Computed values

ωB97X-D3(BJ) predicts that gaseous PtO(OH) (name: hydroxooxoplatinum) has a min. Pt-O distance (centre to ligand) of 1.705 Å, a longest Pt–O distance from the central atom to a ligand of 1.847 Å and an O–Pt–O angle of 160 deg.
ωB97X-D3(BJ) predicts that gaseous Pt(OAc)⁻ (singlet, rearranged, anion of: (acetato)platinum) has a minimum Pt-O distance of 1.963 Å.